Relaxed structures from a DFT study of Mo-Si divacancy in MoSi2 (I4/mmm)

They can include metastable forms and reference structures, such as a clean host or a free molecule. Learned potentials proposed many of the starting structures, and made any amorphous part.

A periodic cell (Mo99Si199), relaxed in r2SCAN:
298
Lattice="0 0 15.6363 0 -16.0089 0 16.0089 0 0" pbc="T T T"
Mo 12.825 -15.989 0.008
Mo 6.375 -12.809 -0.001
Mo 3.183 -9.623 0.008
Mo 6.392 -9.611 0.001
Mo 9.591 -9.607 -0.001
Mo 12.81 -6.389 -0.001
Mo 0.003 -3.173 -0.001
Mo 12.814 -3.19 0.001
Si 1.822 -14.629 1.17
Si 4.814 -14.408 1.299
Si 8.005 -14.405 1.286
Si 11.204 -14.402 1.294
Si 14.391 -14.278 1.282
Si 14.825 -11.622 1.318
Si 1.471 -11.189 1.282
Si 4.763 -11.219 1.305
Si 8 -11.204 1.286
Si 11.235 -11.189 1.283
Si 1.595 -8.002 1.294
Si 4.793 -8.013 1.285
Si 8.002 -8.009 1.286
Si 11.205 -8.003 1.286
Si 14.392 -8.033 1.283
Si 1.598 -4.802 1.286
Si 4.805 -4.81 1.285
Si 8.011 -4.808 1.286
Si 11.212 -4.8 1.286
Si 14.406 -4.798 1.286
Si 1.601 -1.612 1.299
Si 4.809 -1.607 1.289
Si 8.012 -1.603 1.285
Si 11.216 -1.591 1.285
Si 14.422 -1.56 1.305
Mo 0.463 -13.269 2.487
Si 9.608 -16.006 2.619
Si 12.82 -15.987 2.612
Si 6.395 -12.799 2.62
Si 9.608 -12.799 2.618
Si 12.81 -12.77 2.61
Si 3.18 -9.618 2.612
Si 6.393 -9.611 2.62
Si 9.609 -9.608 2.614
Si 12.843 -9.641 2.591
Si 15.972 -9.607 2.61
Si 3.199 -6.406 2.619
Si 6.403 -6.408 2.618
Si 9.609 -6.407 2.618
Si 12.811 -6.407 2.614
Si 16.001 -6.406 2.618
Si 3.216 -3.209 2.615
Si 6.409 -3.206 2.621
Si 9.61 -3.201 2.618
Si 12.813 -3.191 2.62
Si 16.001 -3.193 2.62
Si 6.412 -0.014 2.615
Si 0.063 -15.956 2.675
Si 3.15 -12.87 2.675
Si 3.238 -0.035 2.683
Mo 4.804 -14.419 3.911
Mo 7.989 -14.408 3.907
Mo 11.203 -14.406 3.912
Mo 14.371 -14.413 3.931
Mo 1.606 -11.168 3.931
Mo 4.796 -11.211 3.908
Mo 8.001 -11.208 3.906
Mo 11.202 -11.206 3.909
Mo 14.412 -11.21 3.89
Mo 1.6 -8.001 3.913
Mo 4.8 -8.005 3.907
Mo 8.003 -8.006 3.907
Mo 11.211 -8.008 3.902
Mo 14.408 -8 3.909
Mo 1.601 -4.787 3.907
Mo 4.804 -4.808 3.908
Mo 8.007 -4.805 3.907
Mo 11.209 -4.801 3.907
Mo 14.41 -4.799 3.906
Mo 1.612 -1.602 3.911
Mo 4.816 -1.614 3.909
Mo 8.01 -1.602 3.908
Mo 11.207 -1.598 3.907
Mo 14.414 -1.594 3.908
Si 0.038 -12.845 5.096
Si 0.039 -15.976 5.182
Si 3.149 -15.956 5.169
Si 9.607 -16.006 5.195
Si 3.17 -12.846 5.183
Si 6.402 -12.8 5.201
Si 9.605 -12.804 5.194
Si 12.815 -12.798 5.197
Si 3.205 -9.606 5.199
Si 6.398 -9.608 5.193
Si 9.607 -9.604 5.192
Si 12.82 -9.618 5.18
Si 16 -9.613 5.197
Si 3.2 -6.405 5.195
Si 6.404 -6.408 5.193
Si 9.61 -6.408 5.191
Si 12.806 -6.404 5.192
Si 16.006 -6.402 5.195
Si 3.212 -3.204 5.202
Si 6.412 -3.209 5.198
Si 9.611 -3.202 5.193
Si 12.81 -3.196 5.192
Si 16.002 -3.199 5.201
Si 6.407 -0.009 5.202
Si 12.808 -0.002 5.199
Si 1.595 -14.402 6.52
Si 4.807 -14.41 6.525
Si 8.004 -14.407 6.528
Si 11.208 -14.405 6.527
Si 14.404 -14.405 6.517
Si 1.599 -11.202 6.517
Si 4.788 -11.217 6.521
Si 8.004 -11.204 6.526
Si 11.208 -11.203 6.524
Si 14.419 -11.217 6.5
Si 1.599 -8.006 6.527
Si 4.802 -8.005 6.526
Si 8.005 -8.006 6.525
Si 11.21 -8.008 6.522
Si 14.405 -8.006 6.524
Si 1.601 -4.802 6.528
Si 4.805 -4.805 6.528
Si 8.008 -4.806 6.527
Si 11.208 -4.803 6.525
Si 14.406 -4.802 6.526
Si 1.604 -1.605 6.525
Si 4.79 -1.588 6.52
Si 8.008 -1.603 6.528
Si 11.207 -1.6 6.526
Si 14.419 -1.586 6.521
Mo 0.003 -16.006 7.816
Mo 3.198 -16.004 7.811
Mo 0.005 -12.812 7.798
Mo 3.199 -12.81 7.816
Mo 6.402 -12.806 7.819
Mo 9.604 -12.806 7.816
Mo 12.808 -12.803 7.82
Mo 3.204 -9.603 7.822
Mo 6.4 -9.607 7.815
Mo 9.603 -9.604 7.814
Mo 12.808 -9.606 7.811
Mo 16.005 -9.606 7.82
Mo -0.001 -6.402 7.816
Mo 3.201 -6.403 7.817
Mo 6.404 -6.405 7.817
Mo 9.606 -6.404 7.815
Mo 12.806 -6.401 7.814
Mo -0.001 -3.2 7.819
Mo 3.204 -3.202 7.819
Mo 6.404 -3.202 7.816
Mo 9.607 -3.202 7.817
Mo 12.809 -3.198 7.815
Mo 6.404 -0.001 7.819
Mo 9.605 0.001 7.817
Mo 12.805 -0.002 7.822
Si 1.599 -14.406 9.093
Si 4.806 -14.408 9.105
Si 8.006 -14.407 9.106
Si 11.208 -14.406 9.104
Si 14.403 -14.405 9.101
Si 1.599 -11.201 9.101
Si 4.801 -11.204 9.104
Si 8.003 -11.204 9.104
Si 11.207 -11.203 9.102
Si 14.407 -11.205 9.099
Si 1.599 -8.006 9.104
Si 4.801 -8.006 9.106
Si 8.004 -8.005 9.104
Si 11.207 -8.005 9.102
Si 14.406 -8.005 9.102
Si 1.6 -4.803 9.106
Si 4.804 -4.804 9.105
Si 8.006 -4.804 9.105
Si 11.208 -4.801 9.104
Si 14.407 -4.801 9.104
Si 1.602 -1.604 9.105
Si 4.803 -1.601 9.102
Si 8.007 -1.602 9.105
Si 11.208 -1.598 9.106
Si 14.406 -1.599 9.104
Si 9.607 -16.007 10.438
Si 12.808 -16.005 10.439
Si 3.203 -12.805 10.432
Si 6.402 -12.805 10.437
Si 9.604 -12.805 10.436
Si 12.802 -12.803 10.434
Si 16.005 -12.803 10.433
Si 3.199 -9.605 10.439
Si 6.401 -9.605 10.438
Si 9.605 -9.604 10.435
Si 12.805 -9.602 10.436
Si 16.005 -9.6 10.434
Si 3.2 -6.405 10.438
Si 6.403 -6.407 10.438
Si 9.607 -6.405 10.436
Si 12.806 -6.403 10.435
Si 16.007 -6.402 10.436
Si 3.204 -3.203 10.436
Si 6.406 -3.204 10.435
Si 9.609 -3.2 10.438
Si 12.807 -3.199 10.438
Si 16.007 -3.2 10.437
Si 3.202 0 10.434
Si 6.405 -0.001 10.436
Si 16.007 -0.001 10.432
Mo 1.599 -14.405 11.723
Mo 4.8 -14.408 11.723
Mo 8.002 -14.407 11.727
Mo 11.206 -14.406 11.724
Mo 14.412 -14.398 11.726
Mo 1.591 -11.21 11.726
Mo 4.797 -11.207 11.727
Mo 7.999 -11.206 11.726
Mo 11.201 -11.204 11.717
Mo 14.41 -11.207 11.733
Mo 1.6 -8.003 11.724
Mo 4.797 -8.009 11.73
Mo 8.001 -8.005 11.726
Mo 11.203 -8.001 11.722
Mo 14.406 -7.999 11.717
Mo 1.6 -4.8 11.727
Mo 4.803 -4.805 11.725
Mo 8.007 -4.804 11.725
Mo 11.207 -4.799 11.726
Mo 14.408 -4.797 11.726
Mo 1.602 -1.598 11.723
Mo 4.806 -1.604 11.722
Mo 8.008 -1.601 11.725
Mo 11.211 -1.595 11.73
Mo 14.409 -1.595 11.727
Si 3.193 -16 13.014
Si 9.609 -16.005 13.016
Si 12.823 -15.986 13.025
Si 3.204 -12.807 13.014
Si 6.402 -12.805 13.015
Si 9.607 -12.803 13.014
Si 12.802 -12.797 13.019
Si 15.995 -12.793 12.999
Si 3.179 -9.621 13.025
Si 6.398 -9.606 13.018
Si 9.603 -9.601 13.014
Si 12.815 -9.613 13.018
Si 15.999 -9.599 13.019
Si 3.199 -6.407 13.016
Si 6.403 -6.408 13.016
Si 9.608 -6.406 13.017
Si 12.803 -6.401 13.014
Si 16.005 -6.405 13.014
Si 3.204 -3.205 13.012
Si 6.413 -3.211 13.01
Si 9.61 -3.201 13.016
Si 12.808 -3.196 13.018
Si 16.007 -3.199 13.015
Si 0 -0.002 13.014
Si 6.407 -0.002 13.012
Si 4.806 -14.415 14.336
Si 8.006 -14.406 14.348
Si 11.214 -14.402 14.346
Si 1.519 -14.326 14.336
Si 8 -11.204 14.348
Si 11.204 -11.188 14.341
Si 1.595 -8.011 14.346
Si 14.39 -8.002 14.341
Si 1.599 -4.803 14.348
Si 4.803 -4.809 14.347
Si 8.008 -4.806 14.348
Si 14.407 -4.797 14.348
Si 1.609 -1.604 14.336
Si 4.834 -1.632 14.33
Si 8.011 -1.601 14.347
Si 14.449 -14.347 14.365
Si 1.541 -11.247 14.365
Si 4.782 -11.205 14.351
Si 14.406 -11.203 14.422
Si 4.792 -8.014 14.352
Si 8.002 -8.009 14.35
Si 11.221 -8.019 14.35
Si 11.211 -4.8 14.35
Si 11.216 -1.59 14.352
Si 14.407 -1.58 14.351
Mo 0.015 -15.971 15.634
Mo 9.609 -16.005 15.635
Mo 3.164 -12.822 15.634
Mo 9.606 -12.804 15.633
Mo 12.789 -12.796 15.622
Mo 12.774 -9.571 15.603
Mo 15.999 -9.587 15.622
Mo 3.198 -6.407 15.635
Mo 6.402 -6.407 15.634
Mo 9.605 -6.403 15.634
Mo 16.006 -6.404 15.633
Mo 3.206 -3.207 15.63
Mo 6.41 -3.208 15.634
Mo 9.61 -3.2 15.634
Mo 3.246 -0.044 15.616
Mo 6.409 -0.004 15.63
